Calculated properties

compound  symmetry  case  theory  remark  surface energy [J/m²]
V6Ta7  R-3m, #166  (10-11) slab, 8.6 Å film  PET-MAD-S 1.6 (machine-learned potential)  -  2.84
Zn2AuTi  F-43m, #216  (110) slab, 11.0 Å film  HSE  doubtful: it includes the strain energy of another functional's geometry  1.26
NiPt2Ti3Ge3  Imm2, #44  (010) slab, 12.3 Å film  r²SCAN  -  2.08
Ta5W4Cu  P4/mmm  (110) surface, 4.5 Å film  r²SCAN  -  2.88
Pt2YMg  Fm-3m, #225  (110) slab, 9.4 Å film  mBEEF  doubtful: it includes the strain energy of another functional's geometry  1.04
InCuPd2  I4/mmm, #139  (100) slab, 8.1 Å film  r²SCAN  -  1.43
chalcopyrite lithium aluminum ditelluride  -  (110) slab, 11.2 Å film  GGA-PBEsol  -  0.40
Sn2ZnY  P4/nmm, #129  (100) slab, 6.5 Å film  r²SCAN  -  0.97
Cr5W4  I4/mmm, #139  (110) slab, 12.6 Å film  GGA-PBEsol  -  3.25
CrTaB4  P6/mmm, #191  (11-20) slab, 4.6 Å film  GGA-PBEsol  -  3.02
ZrSc2N3  P-3m1, #164  (11-20) slab, 9.5 Å film  PET-MAD-S 1.6 (machine-learned potential)  -  2.98
Sn3Pd2RhYLa2  Amm2, #38  (010) slab, 19.6 Å film  optB86b-vdW  doubtful: it includes the strain energy of another functional's geometry  1.31
Pt2RhRu3  P3m1, #156  (11-20) slab, 6.8 Å film  HSE03  doubtful: it includes the strain energy of another functional's geometry  2.86
NbHfCN  P3m1, #156  (11-20) slab, 6.2 Å film  GGA-PBEsol  -  3.21
Ni5PdFe4  Pmmm, #47  (110) slab, 6.1 Å film  SevenNet-l3i5 (machine-learned potential)  -  1.91
Heusler ZrNi2Ga  Fm-3m  (110) surface, 10.7 Å film  r²SCAN  -  1.67
Ta4CN  C2/m, #12  (010) slab, 9.3 Å film  r²SCAN  -  3.35
Co3Fe2Mn  Cmmm, #65  (100) slab, 8.3 Å film  PET-OMat-S (machine-learned potential)  -  2.49
InGa2Sn  P4/nmm  (100) surface, 7.4 Å film  TM  doubtful: it includes the strain energy of another functional's geometry  0.53
IrW  P4/mmm, #123  (110) slab, 9.7 Å film  HSE  doubtful: it includes the strain energy of another functional's geometry  3.92
AuNi  P4/nmm, #129  (001) slab, 20.8 Å film  HSE  doubtful: it includes the strain energy of another functional's geometry  0.85
NiIr2La2  Immm, #71  (100) slab, 6.4 Å film  r2SCAN+rVV10  -  1.58
In3Ag2Au5  C2/c, #15  (001) slab, 7.7 Å film  r2SCAN+SOC  doubtful: it includes the strain energy of another functional's geometry  0.81
CuSr2O2ClBr  I4mm, #107  (100) slab, 9.8 Å film  MACE-MPA-0 (machine-learned potential)  -  0.85
AlZnAgSc  F-43m, #216  (110) slab, 4.5 Å film  r2SCAN+SOC  -  1.26
La2OSe2  Cmc21, #36  (110) slab, 4.0 Å film  HISS  doubtful: it includes the strain energy of another functional's geometry  0.67
Sn4Ti6Y  R-3m, #166  (10-11) slab, 14.5 Å film  DFT-LDA  doubtful: it includes the strain energy of another functional's geometry  1.76
ordered In0.25Al0.75As0.5Sb0.5  R3m, #160  (11-20) slab, 6.4 Å film  HSE  -  0.64
Pt2Co3Rh  P-3m1, #164  (10-10) slab, 4.6 Å film  GGA-PBEsol  -  2.37
SrBe2N2  I4/mcm  (100) surface, 8.4 Å film  HSE  -  2.20
ordered Sc0.25In0.5Al0.25N  I-4, #82  (100) slab, 4.8 Å film  r2SCAN+D3(BJ)  -  2.36
MoHfGe  Pnma, #62  (100) slab, 10.4 Å film  MACE-MPA-0 (machine-learned potential)  -  2.49